According to r2SCAN, with a core hole, orthorhombic WMoO6 (space group #19) (element: O) has a mean O 1s core-level binding energy from core-hole calculations of 527.86 eV and a largest O 1s core-level shift between any two sites of 0.19 eV.

At the r2SCAN, with a core hole level, trigonal Bi2O3 (space group #164) (element: O) shows a mean O 1s core-level binding energy from core-hole calculations of 528.30 eV and a largest O 1s core-level shift between any two sites of 1.00 eV.